Calculated properties

When Ca substituting for K in KLaF4 in Pmn21 (1 in 4) is calculated with PBEsol, the ΔE_sub is 0.81 eV. We ran PET-OMat-S+D3(BJ) (machine-learned potential) on the Sb_W defect in hexagonal MoS4W in P-6m2 (substitution level 1/4) and found that its ΔE_sub is 5.39 eV. When the Nb_Ti defect in orthorhombic BaO6SrTi2 in Amm2 (substitution level 1/8) is calculated with r2SCAN (remark: doubtful), the ΔE_sub is 1.20 eV. When As substituting for S (site 1 of 3) in Mo2S3Se in P3m1 (1 in 12) is calculated with PET-OMAD-S+D3(BJ) (machine-learned potential), the ΔE_sub is 1.62 eV. When Bi substituting for Mo in NbMoS2Se2 in P-6m2 (1 in 4) is calculated with SevenNet-0 (machine-learned potential) (remark: doubtful: it includes the strain energy of another functional's geometry), the ΔE_sub is 3.35 eV. We ran MACE-MPA-0+D3(BJ) (machine-learned potential) on the Pb_In defect in hexagonal GaInTe2 in P-6m2 (substitution level 1/8) and found that its ΔE_sub is 0.65 eV. We ran PBEsol on the Sb_Ge defect in chalcopyrite GeMgP2 (substitution level 1/8) and found that its ΔE_sub is 1.46 eV. When the Sn_Mo defect (site 3 of 5) in orthorhombic Mo7N8W in Pmm2 (substitution level 1/14) is calculated with r2SCAN, the ΔE_sub is 3.75 eV. We ran SevenNet-0+D3(BJ) (machine-learned potential) on the Ga_Sn defect (site 2 of 2) in orthorhombic O2Sn in Cmmm (doped at 1 in 8, biaxially strained by -2.4% in the (110) plane) and found that its ΔE_sub is 0.89 eV. We ran PBEsol on the Ag_Mo defect in cubic Mo2TaW in Fm-3m (substitution level 1/16) and found that its ΔE_sub is 2.19 eV. When the Sn_In defect in monoclinic CuF4In in C2/m (substitution level 1/5) is calculated with PBEsol, the ΔE_sub is 0.08 eV. We ran LDA on the Sb_Se defect (site 1 of 3) in trigonal MoS5Se3W3 in P3m1 (substitution level 1/9) (remark: doubtful: it includes the strain energy of another functional's geometry) and found that its ΔE_sub is 2.18 eV.